Simulation summary

an N vacancy near the Si$_{3}$N$_{4}$/Al$_{0.25}$Ga$_{0.75}$N interface, polar faces of Al$_{0.25}$Ga$_{0.75}$N (1.8 Å into the amorphous Si3N4 from interface 2, the N face, (000-1), of Al0.25Ga0.75N against Si3N4, at a site bonded to 3 Si) was studied in r2SCAN (remark: one site in one model; a metastable level in HSE06; the carrier is trapped on other atoms nearby; the same calculation in HSE06 missed its lab check), where its thermodynamic charge-state transition energy (0/-1) from the valence band top of Al$_{0.25}$Ga$_{0.75}$N equals 1.32 eV.
Within HISS, missing O atom near the interface of an Al$_{2}$O$_{3}$ film on Al$_{0.25}$Ga$_{0.75}$N(0001) (4.7 Å into the amorphous Al2O3 from interface 2, the N face, (000-1), of Al0.25Ga0.75N against Al2O3, at a site bonded to 3 Al) (remark: one site in one model; a lower structure may be missing; the same calculation in HSE06 missed its lab check) is found to have a thermodynamic charge-state transition energy (+2/+1) from the valence band top of Al$_{0.25}$Ga$_{0.75}$N of 3.34 eV.